Computed values

pseudomorphic Pd on bare cubic TaN(100) by r²SCAN+rVV10 (remark: this method missed its lab check on wetting; this method wrongly makes the bulk metal magnetic; depends on the slab's thickness, as the crystal is unstable; includes a change of the substrate itself; a soft, vacancy-free slab, unlike the real crystal) → energy per atom to add ML 1, referenced to strain-free bulk metal (negative if wetting) 0.14 eV, ΔE per atom for adding monolayer 2 from unstrained bulk metal -0.14 eV